First-principles data

r2SCAN run on MgPrPt (space group P-62m, No. 189) finished: interband ε2 (0.5 eV) = 76, interband ε2 (0.75 eV) = 53, interband ε2 (1 eV) = 38, interband ε2 (1.25 eV) = 27, interband ε2 (1.5 eV) = 17, interband ε2 (2 eV) = 20
r2SCAN run on In₅LiY₆ (space group Cmmm, No. 65) finished: interband ε2 (0.5 eV) = 26, interband ε2 (0.75 eV) = 18, interband ε2 (1 eV) = 24, interband ε2 (1.25 eV) = 35, interband ε2 (1.5 eV) = 33, interband ε2 (2 eV) = 23
r2SCAN run on CNiSc₂Zn (space group P4/mmm, No. 123) finished: interband ε2 (3 eV) = 10, interband ε2 (5 eV) = 5.8
r2SCAN+rVV10 run on PSTe₂Y₄ (space group P2/m, No. 10) finished: interband ε2 (0.5 eV) = 33, interband ε2 (0.75 eV) = 32, interband ε2 (1 eV) = 8.9, interband ε2 (1.25 eV) = 4.2, interband ε2 (1.5 eV) = 3.9, interband ε2 (2 eV) = 9.7